Computed values

Crystal & Symmetry & Functional & Fermi-level density of states [per eV per atom] \\
\hline
SrHfRh & P4/nmm & r2SCAN & 0.87 \\
monoclinic C5 Ta2 Ti4 & C2/m & r2SCAN & 0.32 \\